DFT results

At the r²SCAN+rVV10 level, a supported Cu5 cluster on low-cristobalite SiO2(101) covered with OSiMe3 at 2.4 groups/nm² and OH at 2.4 groups/nm² (most stable isomer lying flat on the surface) (remark: the flat form isn't level) shows a smallest Cu-Cu separation within the cluster of 2.28 Å, a d_min(H_surf) of 1.96 Å, a cluster charge by Bader (QTAIM) partitioning of 0.08 e, a cluster net spin magnetic moment from Hirshfeld analysis of 0.8 μ_B and a cluster adhesion energy referenced to the unrelaxed gas-phase cluster in its supported shape (positive means bound) of 0.78 eV.